Simulation summary

## B2 VMn, v_Mn (q = 0) defect, 32-atom supercell
DFT (LDA) results
remark: doubtful: the average over energy may be far from the value at the Fermi level itself, and can even change the other way
D(E) averaged from about 0.4 eV below to about 0.4 eV above EF: 0.553 states/eV per atom

## monoclinic La3AgAu3Sn4 [Cm]
DFT-PBEsol results
D(E) averaged from about 0.4 eV below to about 0.4 eV above EF: 0.305 states/eV per atom
La3Ag4Sn4–La3Au4Sn4 mixing energy (C2/m endmembers as reference): -8.248 meV/atom

## SrCuP [P63/mmc]
DFT-PBEsol results
D(E) averaged from about 0.4 eV below to about 0.4 eV above EF: 0.161 states/eV per atom

## Ta5B6 [Cmmm], N substituting for B (site 3 of 3), 8.33% N
DFT-PBEsol results
D(E) averaged from about 0.4 eV below to about 0.4 eV above EF: 0.281 states/eV per atom

## trigonal Sn3Si5 [P3m1], P_Si defect (site 4 of 5), substitution level 1/20
DFT-PBEsol results
remark: doubtful
D(E) averaged from about 0.4 eV below to about 0.4 eV above EF: 0.228 states/eV per atom

## rhombohedral Hf3TaC4 [R-3m], Cl_C defect (next to 6 Hf), substitution level 1/16
optB86b-vdW results
D(E) averaged from about 0.4 eV below to about 0.4 eV above EF: 0.243 states/eV per atom

## Mn5Fe3 [I4/mmm], neutral Fe vacancy (next to 2 Fe and 10 Mn), 32-atom cell
DFT-PBEsol results
D(E) averaged from about 0.4 eV below to about 0.4 eV above EF: 1.550 states/eV per atom
spin polarization around the Fermi energy: -0.49 %
total magnetization of the cell: 0.262 Bohr magnetons
maximum spin magnetic moment on a single atom: 0.193 Bohr magnetons

## tetragonal WSi2 [I4/mmm]
DFT-PBE results
D(E) averaged from about 0.4 eV below to about 0.4 eV above EF: 0.131 states/eV per atom